Simulation summary

Q: What does r²SCAN give for orthorhombic LuZr₂NiPt₂Sn₂Bi in #20?
A: The formation energy is -0.98 eV atom⁻¹.

Task: estimate the r²SCAN result for trigonal CaRu₂O₆ in #162.
Answer: D_calc 4.93 g/cm³, energy relative to the most stable decomposition products -43 meV atom⁻¹ and energy of cohesion 5.18 eV atom⁻¹

Task: estimate the r²SCAN result for triclinic ScS₂ in #2.
Answer: shear modulus μ 34 GPa and Young's modulus 87 GPa

Task: estimate the HSE06+D3 result for rhombohedral LuAl₃S₆ in #160.
Answer: calculated minimum direct band gap 3.22 eV, calculated SOC-corrected band gap 2.42 eV, D_calc 3.70 g/cm³ and energy relative to the most stable decomposition products 92 meV atom⁻¹

Q: What does r²SCAN give for orthorhombic SrCaBN₂Cl in #62?
A: The calculated band gap E_g is 3.64 eV.

Task: estimate the r²SCAN result for rhombohedral BiGa(BO₃)₂ in #167.
Answer: bulk modulus 167 GPa

Q: What does r²SCAN give for the (01-13) surface of AlSiCN in P3m1 (remark: may be polar)?
A: The surface energy γ is 3.05 J m-2.

Task: estimate the r²SCAN result for TaNbS3 in Cm.
Answer: bulk modulus 98 GPa

Q: What does DD-r²SCANH with spin-orbit coupling give for CaThGe3O9 in R-3?
A: The calculated band gap E_g is 7.29 eV.

Q: What does r²SCAN give for cubic Ni₃CuO in #221?
A: The formation energy is -0.15 eV atom⁻¹.

Q: What does r²SCAN+U give for FeCrTeO6 in P42nm?
A: The D_calc is 5.76 g/cm³ and the energy relative to the most stable decomposition products is 2 meV atom⁻¹.

Q: What does r²SCAN give for monoclinic Pt₂FeGa in #4?
A: The maximum magnetic moment on an individual atom is 3.43 μB, the net magnetization is 0.00 T, the magnitude of the spin polarization at the Fermi level is 0.00 % and the lowest energy among non-FM spin configurations, referenced to FM is -45 meV per magnetic atom.

Task: estimate the r²SCAN+U+rVV10 result for rhombohedral Ni(NO₃)₂ (nickelous nitrate) in #148 (remark: the magnetic order is undecided).
Answer: magnetization M 0.22 Bohr magnetons per atom

Q: What does r²SCAN give for Th2Tc2FeCoSi4 in Ibam?
A: The formation energy is -0.66 eV atom⁻¹.

Task: estimate the r²SCAN result for rhombohedral Cs₃BS₃ in #167.
Answer: formation energy -1.21 eV atom⁻¹

Experiment gives SiC (3C, F-43m) an electron affinity of 3.8 eV. Experiment gives SiC (cubic, F-43m) an ionisation energy of 7 eV (photoemission threshold).
Task: estimate the r²SCAN+rVV10 result for the (110) surface plane of zinc-blende carborundum (atoms: as cut).
Answer: ionisation energy I at the semilocal level 6.10 eV and semi-local DFT electron affinity (EA) 4.42 eV

Task: estimate the r²SCAN result for monoclinic ordered Hf₀.₂₅Ti₀.₇₅O₂ in #4.
Answer: formation energy -3.41 eV atom⁻¹

Q: What does r²SCAN+rVV10 give for monoclinic CdBeTe₂ in #9?
A: The magnetization M is 0.00 Bohr magnetons per atom.

Q: What does r²SCAN give for orthorhombic Cu₄Al₃Te₇ in #44?
A: The average volume per atom is 27.1 Å³ per atom.

Task: estimate the r²SCAN result for tetragonal KNa₂Ba₂H₅Br₂ in #139.
Answer: formation energy -0.96 eV atom⁻¹

Task: estimate the r²SCAN result for hexagonal SrGa₁₂O₁₉ (strontium hexagallate) in #186.
Answer: magnetization M 0.00 Bohr magnetons per atom

Task: estimate the r²SCAN+rVV10 result for rhombohedral Sn₂SbTe in #166.
Answer: formation energy -0.12 eV atom⁻¹

Q: What does r²SCAN give for the point defect Vac(N)⁰ in orthorhombic Sc₄HfN₅ in #71?
A: The total magnetic moment difference (cell with one vacancy minus perfect cell) is 0.00 μB.

Q: What does r²SCAN give for the (112) surface plane of tetragonal ScPd₇ in #139?
A: The surface energy γ is 1.72 J m-2.